Simulation summary

Formula & Space group & Case & Method & Remark & Workfunction [eV] \\
\hline
Al2B2N3As & Cm & (010) surface, 4.0 Å film & DFT (PBEsol) & doubtful: a label or description may not fit the structure that was computed & 4.30 \\
Y3Sb2S (10-10) surface & #164 & 10.8 Å film & DFT (r2SCAN) & - & 3.35 \\
Ba3CaMg & Cmcm & (010) surface, 12.1 Å film & SCAN+rVV10 & - & 2.46 \\
Co3PdNi2 (11-20) surface & #187 & 7.6 Å film & r2SCAN+rVV10 & - & 4.47 \\
Ta2RuNiSn2 & I-42d & (110) surface, 8.6 Å film & DFT (r2SCAN) & - & 4.42 \\
half-Heusler ZrNiBi (110) surface & - & 6.6 Å film & r2SCAN+rVV10 & - & 4.06 \\
PdNi2Al3 (110) surface & #123 & 10.3 Å film & DFT (PBEsol) & - & 4.85 \\
PdV2Te6 & #12 & 2D sheet, 2 layers & r2SCAN+rVV10 & - & 5.09 \\
Pd2Ni6N (111) surface & #225 & 8.4 Å film & DFT (PBEsol) & - & 5.28 \\
Hf3Zn2 (101) surface & #123 & 9.5 Å film & DFT (PBEsol) & - & 4.09 \\
WIrCo2 & - & (010)-oriented slab, about 9 Å thick ({10-10} on the underlying hexagonal axes), with Rh for the outermost Ir & SOGGA & - & 4.86 \\
Nb2Co3Zn2 (10-11) surface & #166 & 10.7 Å film & DFT (r2SCAN) & - & 3.55 \\
Pd13Si2 (100) surface & #2 & 9.7 Å film & hybrid DFT (HSE06) & - & 4.61 \\
Fe2Al & - & (0001)-oriented slab, about 10 Å thick ({111} on the underlying cubic axes), with Cr for the outermost Fe & DFT (PBEsol) & - & 3.62 \\
Ag9Cu (110) surface & #12 & 11.2 Å film & DFT (PBEsol) & - & 4.31 \\
Sc4CS3 (100) surface & #139 & 12.6 Å film & DFT (PBEsol) & - & 2.99 \\